Computed values

Q: What does r2SCAN+rVV10 give for TlCs2SbI6 [R-3]?
A: The electron effective mass m* is 0.37 m0.